Calculated properties

crystal & functional & remark & enthalpy of mixing ΔH_mix with respect to pure Fm-3m iron and Fm-3m nickel [meV/atom] \\
\hline
L12 Fe3Ni & DFT (PBEsol) & doubtful & 7.627 \\